Calculated properties

r²SCAN on HSE06 geometries gives a nearest-neighbor Zr_Al–La_Al pair in alpha-Al2O3 (charge -1, spin 1, about C1 symmetry, nucleus: O with 3 Al at 1.82 to 2.02 Å and 1 La at 2.42 Å, 3.35 Å from the atom with the most spin) a quadrupole coupling eQVzz/h of ¹⁷O of 3.25 MHz and a net spin on the atom (in its Voronoi cell) of 0.046 electrons.
r²SCAN on HSE06 geometries predicts that a Co_La center in A-type La2O3 (charge -2, spin 1, about C1 symmetry, nucleus: O with 1 Co at 2.29 Å and 5 La at 2.54 to 2.84 Å, 2.29 Å from the atom with the most spin) has a quadrupole coupling eQVzz/h of ¹⁷O of -0.99 MHz and a net spin on the atom (in its Voronoi cell) of 0.036 electrons.
r²SCAN on HSE06 geometries gives a nearest-neighbor Na_Mg–Li_Mg pair in MgO (space group Fm-3m, cubic) (charge -1, spin 1/2, about Cs symmetry, nucleus: O with 6 Mg at 2.11 to 2.17 Å, 2.7 Å from the atom with the most spin) (remark: HSE06, which gave the structure, may spread the hole too far) a quadrupole coupling eQVzz/h of ¹⁷O of -2.43 MHz and a net spin on the atom (in its Voronoi cell) of 0.136 electrons.
PBEsol on HSE06 geometries predicts that P on Si's site next to interstitial H in HfSiO4 (space group I41/amd) (charge -1, spin 1/2, about C1 symmetry, nucleus: O with 1 Si at 1.63 Å and 2 Hf at 2.12 to 2.27 Å, 3.17 Å from the atom with the most spin) (remark: this charge is never the stable one; the sign means little, as η is near 1) has a quadrupole coupling eQVzz/h of ¹⁷O of -2.45 MHz.
r²SCAN on HSE06 geometries predicts that a nearest-neighbor V_O–V_O pair in rutile GeO2 (charge +1, spin 1/2, about C2h symmetry, nucleus: O with 3 Ge at 1.85 to 1.95 Å, 3.14 Å from the atom with the most spin, mean of 4 alike) has a quadrupole coupling eQVzz/h of ¹⁷O of 7.16 MHz and a net spin on the atom (in its Voronoi cell) of 0.017 electrons.
r²SCAN on HSE06 geometries predicts that a Se_O center in m-HfO2 (charge +3, spin 1/2, on the O site with 3 Hf at a mean 2.08 Å, about C1 symmetry, nucleus: O with 1 Se at 1.98 Å and 3 Hf at 2.13 to 2.24 Å, 1.98 Å from the atom with the most spin) (remark: this charge is never the stable one) has a quadrupole coupling eQVzz/h of ¹⁷O of -5.37 MHz and a net spin on the atom (in its Voronoi cell) of 0.091 electrons.
r²SCAN on HSE06 geometries gives a nearest-neighbor C_O–C_O pair in monoclinic ZrO2 (space group P21/c, monoclinic) (charge -1, spin 1/2, on the O site with 4 Zr at a mean 2.21 Å and the O site with 3 Zr at a mean 2.09 Å, about C1 symmetry, nucleus: O with 3 Zr at 2.06 to 2.13 Å, 4.9 Å from the atom with the most spin) (remark: this charge is never the stable one) a quadrupole coupling eQVzz/h of ¹⁷O of -0.88 MHz and a net spin on the atom (in its Voronoi cell) of 0.005 electrons.
DD-PBE0 on HSE06 geometries predicts that a Co_Hf center in ordered Hf0.5Zr0.5O2 (space group Pc, monoclinic) (polar orthorhombic phase, Hf and Zr in alternate (001) planes, charge -2, spin 3/2, about C1 symmetry, nucleus: O with 1 Hf at 2.09 Å, 2 Zr at 2.11 to 2.19 Å and 1 Co at 2.26 Å, 2.26 Å from the atom with the most spin) (remark: the sign means little, as η is near 1) has a quadrupole coupling eQVzz/h of ¹⁷O of 0.95 MHz.